Task: estimate the DFT (PBEsol) result for Cu$_{2}$PbS$_{3}$ [Cc, monoclinic].
Answer: mean distance d$_{avg}$ of the 4 nearest atoms from the Pb site 2.641 angstrom